{"formula": "amorphous HfO2 initially with 6.7 OH per nm², after 6.7 per nm² of the OH were replaced with Cl", "case": "recoil ejection of HfCl4 from the surface, kick along the outward normal to the group HfCl4 as a whole with ligands that it shared with its neighbours, which has 2 Hf-O and 4 Cl-Hf bonds to the surface and whose Hf lies 2.37 Å below the highest atom, 1.19 nm² cell at 0 K, one trajectory after a recoil of 11.8 eV", "xc": "r2SCAN molecular dynamics", "remark": "a learned potential made the glass", "vertical displacement of HfCl4 at 20.04 fs [Å]": 0.51, "vertical displacement of HfCl4 at 44.04 fs [Å]": 1.03, "vertical displacement of HfCl4 at 74.04 fs [Å]": 1.54, "vertical displacement of HfCl4 at 110.04 fs [Å]": 2.02, "vertical displacement of HfCl4 at 158.04 fs [Å]": 2.50, "vertical displacement of HfCl4 at 227.04 fs [Å]": 3.02}